Computed values

formula; symmetry; case; method; result
aluminium oxide; #148; (11-20) face, 7.2 Å slab; RPBE; ionization potential 7.10 eV
AlCuNi; #156; -; vdW-DF-C09; density of states within about 0.4 eV of the Fermi energy 0.598 states/eV per atom
RuCo3Si4; R3; -; PBEsol; "cell length a 6.319 Å; c-axis length 7.795 Å"
Cd2AsCl; P3m1; -; PBE; ΔEf -0.41 eV/atom